Computed values

According to RPBE on rescaled rev-vdW-DF2 geometries, I substituting for one Rh atom at a depth of 4.0 Å in Rh(110) (remark: the same calculation in rev-vdW-DF2 missed its lab check on pure metals) has an E_sub (I from HI(g) − ½H2(g), Rh to Rh(s)) of 2.66 eV and a ΔE_seg (this site minus the equivalent site at 5.2 Å depth) of -0.10 eV.

According to BEEF-vdW on rescaled rev-vdW-DF2 geometries, substitutional P on the Si site 4.5 Å below the Mo/Si-terminated (110) surface of tetragonal MoSi2 (remark: the same calculation in rev-vdW-DF2 missed its lab check on pure metals) has a substitution energy of P for Si (P referenced to gas-phase PH3 minus 3/2 H2, Si to solid Si) of 0.02 eV.